Computed values

Task: estimate the N12 result for Mo substituting for W (next to 8 W) in TaW3 in P4/mmm (1 in 24) (remark: doubtful: it includes the strain energy of another functional's geometry).
Answer: substitutional energy 0.0 eV

Task: estimate the BEEF-vdW result for cubic Ti$_{6}$Rh$_{7}$Al$_{16}$ in Fm$\bar{3}$m, #225.
Answer: DOS near E$_{F}$ (about ±0.4 eV) 0.581 states/eV per atom

Q: What does MACE-MPA-0 (machine-learned potential) give for cubic Zr$_{3}$Zn$_{2}$O(001) surface in P4$_{1}$32, #213 (t$_{film}$ = 3.6 Å)?
A: The surface energy per unit area is 1.7 J m-2.

Task: estimate the PBEsol+SOC result for tetragonal Co$_{4}$Ga$_{3}$Al(110) surface in P4/mmm, #123 (t$_{film}$ = 4.0 Å).
Answer: work function 4.8 eV

Task: estimate the SCAN+rVV10 result for substitutional Zn on the Ni site in CdI2-type NiO$_{2}$ (11.1% Zn doping).
Answer: net magnetic moment of the simulation cell (spin only) 2.001 Bohr magnetons and maximum local spin moment 0.289 Bohr magnetons

Q: What does r2SCAN give for tetragonal Ag$_{3}$SiTe$_{4}$ in I$\bar{4}$2m, #121?
A: The DOS near E$_{F}$ (about ±0.2 eV) is 0.657 states/eV per atom.

Task: estimate the r2SCAN result for orthorhombic HfNbTi$_{2}$O$_{8}$ in Cmmm, #65.
Answer: magnetic moment 0.1 Bohr magnetons per atom

Task: estimate the WC result for a neutral N vacancy defect (site 4 of 6) in monoclinic In$_{3}$Ga$_{5}$N$_{8}$ in Cm, #8 (cell size N$_{atoms}$ = 32).
Answer: calculated max. energy gap near E$_{F}$ 1.638 eV and calculated E$_{LUMO}$ − E$_{HOMO}$ 0.000 eV

Task: estimate the r²SCAN+D3(BJ) result for triclinic AlBr$_{4}$ in P$\bar{1}$, #2.
Answer: a 6.748 angstrom, b-axis lattice constant 7.132 angstrom and cell length c 7.388 angstrom

Task: estimate the PBEsol result for a neutral Ga vacancy defect (site 1 of 5) in orthorhombic InGa$_{5}$AlP$_{7}$ in Imm2, #44 (cell size N$_{atoms}$ = 28).
Answer: average displacement of first-nearest-neighbor atoms away from the defect site -0.162 angstrom and greatest distance moved by any host atom 0.185 angstrom

Task: estimate the GAM result for a neutral C vacancy defect in hexagonal Cr$_{4}$AuGaC$_{2}$ in P$\bar{6}$m2, #187 (cell size N$_{atoms}$ = 32).
Answer: DOS near E$_{F}$ (about ±0.4 eV) 0.882 states/eV per atom

Q: What does r2SCAN give for trigonal Co$_{3}$Pt$_{2}$NiSi$_{3}$(11$\bar{2}$0) surface in P3m1, #156 (t$_{film}$ = 5.7 Å) (remark: doubtful)?
A: The work function is 4.8 eV.

Task: estimate the PBEsol result for trigonal PdAuSnSb in P3m1, #156.
Answer: cell volume per atom 21 Å3/atom

Task: estimate the PBEsol result for substitutional P on the As site (site 3 of 3) in tetragonal Al$_{6}$As$_{5}$Sb in P$\bar{4}$m2, #115 (1 of 20 replaced).
Answer: substitutional energy -0.2 eV

Task: estimate the r2SCAN result for substitutional Sb on the P site in tetragonal Ag$_{5}$PO$_{4}$Se in P4/nmm, #129 (1 of 4 replaced).
Answer: a 6.959 angstrom, cell length c 7.296 angstrom, average distance from the dopant site to its 4 nearest neighbors 1.885 angstrom and volume change per atom 2.666 %

Task: estimate the SOGGA result for a neutral Mg vacancy defect (8-fold site) in tetragonal Mg$_{4}$Sc$_{5}$Au in P4/mmm, #123 (40-atom cell, μ$_{i}$ = μ$_{i}$(pure element)) (remark: doubtful: it includes the strain energy of another functional's geometry).
Answer: ΔE$_{f}$ 2.0 eV

Task: estimate the HSE03 result for orthorhombic RhPtGe$_{2}$(010) surface in Pmn2$_{1}$, #31 (t$_{film}$ = 5.5 Å).
Answer: calculated band gap E$_{g}$ 0.0 eV

Q: What does SevenNet-0 (machine-learned potential) give for substitutional Fe on the Ni site (site 2 of 6) in trigonal Ni$_{6}$Au$_{2}$Cu$_{2}$In$_{5}$ in P3m1, #156 (1 of 18 replaced)?
A: The substitutional energy is 0.8 eV.

Q: What does HSE06 give for trigonal Ga$_{3}$AlP$_{2}$Sb$_{2}$(11$\bar{2}$0) surface in P3m1, #156 (t$_{film}$ = 10.2 Å)?
A: The calculated E$_{g}$ (direct) is 1.464 eV.

Q: What does r2SCAN give for orthorhombic Nb$_{3}$MoRu$_{2}$ in Cmmm, #65?
A: The formation energy is -0.3 eV/atom.

Task: estimate the r2SCAN result for a neutral Cu vacancy defect in monoclinic CuBi$_{3}$O$_{6}$ in P2/m, #10 (40-atom cell, μ$_{i}$ = μ$_{i}$(pure element)).
Answer: ΔE$_{f}$ 3.1 eV

Q: What does r2SCAN give for orthorhombic Y$_{3}$Zn in Cmmm, #65?
A: The B$_{0}$ is 45 GPa.

Q: What does r²SCAN+SOC give for monoclinic MgCdHf$_{2}$Pt$_{3}$ in Pm, #6 (remark: doubtful: it includes the strain energy of another functional's geometry)?
A: The ΔE$_{mix}$ vs. R3m Mg$_{2}$Hf$_{2}$Pt$_{3}$ and R3m Cd$_{2}$Hf$_{2}$Pt$_{3}$ is -2.534 meV atom⁻¹.

Q: What does r2SCAN give for monoclinic Sc$_{5}$AsTe$_{5}$(100) surface in C2/m, #12 (t$_{film}$ = 18.1 Å)?
A: The work function is 3.9 eV.

Q: What does PBEsol give for tetragonal La$_{2}$AsSe in I4$_{1}$/amd, #141?
A: The cell volume per atom is 28 Å3/atom.

Q: What does PBEsol give for Sn substituting for Pt in PtMn in P4/mmm (1 in 16)?
A: The net magnetic moment of the simulation cell (spin only) is 0.000 Bohr magnetons.

Q: What does PBEsol give for hexagonal CoNiCu$_{2}$(11$\bar{2}$0) surface in P$\bar{6}$m2, #187 (t$_{film}$ = 3.7 Å)?
A: The work function is 4.6 eV.

Q: What does r2SCAN give for substitutional W on the Mo site in cubic MgMoFe$_{4}$ in F$\bar{4}$3m, #216 (1 of 4 replaced) (remark: doubtful)?
A: The DOS near E$_{F}$ (about ±0.4 eV) is 0.630 states/eV per atom, the DOS spin polarization near E$_{F}$ is 19.98 %, the net magnetic moment of the simulation cell (spin only) is 31.4 Bohr magnetons and the maximum local spin moment is 2.490 Bohr magnetons.

Q: What does PBEsol give for substitutional Mg on the In site (13-fold site) in rhombohedral In$_{8}$GaSn$_{6}$ in R$\bar{3}$, #148 (1 of 16 replaced)?
A: The substitutional energy is -0.3 eV.

Q: What does HSE12s give for Ni5Ga4Al in P4/mmm?
A: The DOS near E$_{F}$ (about ±0.2 eV) is 0.262 states/eV per atom.

Task: estimate the r2SCAN result for substitutional Hf on the Ti site (site 1 of 8) in monoclinic Ti$_{2}$Ta in P2$_{1}$/m, #11 (1 of 32 replaced) (remark: doubtful: the cells may differ in a second way, such as a distortion that only some of them made, so their differences needn't come from the stated change).
Answer: a 8.469 angstrom, b-axis lattice constant 4.538 angstrom, cell length c 11.55 angstrom, average distance from the dopant site to its 14 nearest neighbors 3.064 angstrom and volume change per atom 0.437 %

Task: estimate the MS-PBEl result for a neutral Hf vacancy in Hf2CSn in R-3m (28-atom cell, from the pure elements) (remark: doubtful: it includes the strain energy of another functional's geometry).
Answer: ΔE$_{f}$ 3.2 eV